PBEsol + Kubo-Greenwood predicts that atomic site-swapping disorder in ruthenium aluminide (Pm-3m) (chemical long-range order 0.91 on a scale from 0 for random to 1 for ordered, stationary atoms, mean over directions) (remark: not checked against measurements; run without spin, though such a defect may be magnetic) has a residual resistivity ρ0 of 48.7 micro-ohm cm. LDA + Kubo-Greenwood on PBEsol geometries predicts that O randomly substituted for N in tantalum nitride (Fm-3m) (N-site fraction 12%, overall site fraction 5.8/100, no phonons, direction-averaged) (remark: not checked against measurements; over 15% unsure, as the sampled cells differ; may be somewhat high, as the method gives the perfect crystal a resistivity too; the perfect host distorts too; part may come from the host's own distortion; many defects may have changed form on relaxing; a cell changed shape, which a film might not allow; not fully relaxed) has a residual resistivity ρ0 of 83.9 micro-ohm cm and a residual resistivity per unit defect concentration of 15 μΩ cm per % of sites. r2SCAN + Kubo-Greenwood on PBEsol geometries predicts that randomly placed Cl atoms on N sites in HfN (Fm-3m) (2.9 per 100 lattice sites, or 6% of the N sites, atoms at rest, averaged over directions) (remark: not checked against measurements) has a residual resistivity ρ0 of 16.6 micro-ohm cm and a residual resistivity per unit defect concentration of 5.8 μΩ cm per % of sites. r2SCAN + Kubo-Greenwood on PBEsol geometries predicts that randomly placed Rh vacancies in RhAl (Pm-3m) (11.8 per 100 lattice sites, or 24% of the Rh sites, atoms at rest, averaged over directions) (remark: not checked against measurements) has a residual resistivity ρ0 of 103 micro-ohm cm and a residual resistivity per unit defect concentration of 8.7 μΩ cm per % of sites. r2SCAN + Kubo-Greenwood on PBEsol geometries gives hydrogen atoms inserted at random interstitial positions in ruthenium (P6_3/mmc) (6.2 defects per 100 lattice sites, static lattice, directionally averaged) (remark: not checked against measurements) a residual resistivity ρ0 of 1.9 micro-ohm cm and a residual resistivity per unit defect concentration of 0.30 μΩ cm per % of sites. PBEsol + Kubo-Greenwood predicts that Si randomly substituted for W in tungsten (Im-3m) (3.0 defects per 100 lattice sites, static lattice, directionally averaged) (remark: not checked against measurements; spin-orbit coupling, which is left out, would probably raise it) has a residual resistivity ρ0 of 22.6 micro-ohm cm and a residual resistivity per unit defect concentration of 7.5 μΩ cm per % of sites. PBEsol + Kubo-Greenwood gives randomly placed Pt vacancies in Pt2Al3 (P-3m1) (6.0 per 100 lattice sites, or 15% of the Pt sites, atoms at rest, averaged over directions) (remark: not checked against measurements; over 15% unsure, as the sampled cells differ; spin-orbit coupling, which is left out, would probably raise it) a residual resistivity ρ0 of 57.1 micro-ohm cm and a residual resistivity per unit defect concentration of 9.5 μΩ cm per % of sites. LDA + Kubo-Greenwood on PBEsol geometries gives atomic site-swapping disorder in dinickel silicide (Pnma) (chemical long-range order 0.74 on a scale from 0 for random to 1 for ordered, stationary atoms, mean over directions) (remark: not checked against measurements; a cell changed shape, which a film might not allow) a residual resistivity ρ0 of 80.6 micro-ohm cm. r2SCAN + Kubo-Greenwood on PBEsol geometries predicts that oxygen atoms inserted at random interstitial positions in tungsten disilicide (I4/mmm) (5.8 defects per 100 lattice sites, static lattice, directionally averaged) (remark: not checked against measurements; over 15% unsure, as the sampled cells differ; the extrapolation to zero broadening is over 20% unsure; the cells have too few levels near the Fermi level for a sure extrapolation; the host has few or slow carriers, so it may be off severalfold) has a residual resistivity ρ0 of 286 micro-ohm cm and a residual resistivity per unit defect concentration of 49 μΩ cm per % of sites. r2SCAN + Kubo-Greenwood on PBEsol geometries predicts that Si lattice sites left vacant at random in molybdenum disilicide (I4/mmm) (Si-site fraction 18%, overall site fraction 12.2/100, no phonons, direction-averaged) (remark: not checked against measurements; over 15% unsure, as the sampled cells differ; the host has few or slow carriers, so it may be off severalfold; the lattice partly rebuilt itself on relaxing; a cell changed shape, which a film might not allow; not fully relaxed) has a residual resistivity ρ0 of 264 micro-ohm cm and a residual resistivity per unit defect concentration of 22 μΩ cm per % of sites. LDA + Kubo-Greenwood on PBEsol geometries predicts that Al randomly substituted for Ta in tantalum carbide (Fm-3m) (Ta-site fraction 6%, overall site fraction 2.9/100, no phonons, direction-averaged) (remark: not checked against measurements; over 15% unsure, as the sampled cells differ) has a residual resistivity ρ0 of 12.5 micro-ohm cm and a residual resistivity per unit defect concentration of 4.3 μΩ cm per % of sites. PBEsol + Kubo-Greenwood predicts that Si randomly substituted for Cu in copper (Fm-3m) (2.9 defects per 100 lattice sites, static lattice, directionally averaged) (remark: not checked against measurements) has a residual resistivity ρ0 of 7.5 micro-ohm cm and a residual resistivity per unit defect concentration of 2.6 μΩ cm per % of sites. LDA + Kubo-Greenwood on PBEsol geometries predicts that a-Ta30Al45C25 (generated by the melt-quench method, ionic motion neglected) (remark: the same calculation in r2SCAN missed its lab check on glasses; some light atoms bonded to each other; a learned potential made the glass) has a residual resistivity of 178 micro-ohm cm. LDA + Kubo-Greenwood on PBEsol geometries predicts that nitrogen atoms inserted at random interstitial positions in nickel monoaluminide (Pm-3m) (11.8 defects per 100 lattice sites, static lattice, directionally averaged) (remark: not checked against measurements) has a residual resistivity ρ0 of 156 micro-ohm cm and a residual resistivity per unit defect concentration of 13 μΩ cm per % of sites. r2SCAN + Kubo-Greenwood on PBEsol geometries gives a-Al2Ti (generated by the melt-quench method, ionic motion neglected) (remark: this method missed its lab check on glasses; a learned potential made the glass) a residual resistivity of 185 micro-ohm cm. PBEsol + Kubo-Greenwood gives B randomly substituted for C in tungsten carbide (P-6m2) (C-site fraction 24%, overall site fraction 11.8/100, no phonons, direction-averaged) (remark: not checked against measurements; the extrapolation to zero broadening is over 20% unsure) a residual resistivity ρ0 of 29.9 micro-ohm cm and a residual resistivity per unit defect concentration of 2.5 μΩ cm per % of sites.